| Crystal | Symmetry | System | Theory | Average nearest-neighbor distance ⟨dNN⟩ [Å] | Mean bond length between the Br site and its 6 nearest neighbours [Å] |
|---|---|---|---|---|---|
| Cs2RbBr3 | I4/mmm | on the lattice of Cs2RbCl3 | PBE | 3.432 | 3.483 |